[DD-PBE0 on HSE06 geometries] wurtzite ZnO, complex formed by fluorine at the oxygen position and copper at the zinc position, charge +1, spin 1/2, about Cs symmetry, nucleus: Zn with 4 O at 1.96 to 2.00 Å, 3.1 Å from the atom with the most spin, mean of 2 alike: CQ(⁶⁷Zn) = 4.71 MHz, spin-up minus spin-down electron count in the atom's Voronoi cell = 0.001 electrons